Calculated properties

We ran r²SCAN+rVV10 on Ba2YInSe5 (Cmc21) and found that its bulk modulus is 40 GPa.
When NiO9Se3 (Cc, No. 9) is calculated with r²SCAN+U, the bulk modulus is 37 GPa.
When intermetallic GdZnSn2 (P4/nmm, No. 129) is calculated with r²SCAN, the bulk modulus is 65 GPa.
We ran r²SCAN+rVV10 on La3NSb (P6_3/mmc, No. 194) and found that its bulk modulus is 62 GPa.
When intermetallic Ti4Mo3Ni (Pmmm, No. 47) is calculated with r²SCAN, the bulk modulus is 177 GPa.
We ran r²SCAN on magnesium palladium antimonide (Mg2Pd3Sb2) (R3m, No. 160) and found that its bulk modulus is 98 GPa.
When Ag2BBaS4 (I-42m, No. 121) is calculated with r²SCAN, the bulk modulus is 63 GPa.
We ran r²SCAN+U on calcium cobalt niobium oxide (Ca2CoNbO6) (P2_1/c, No. 14) and found that its bulk modulus is 192 GPa.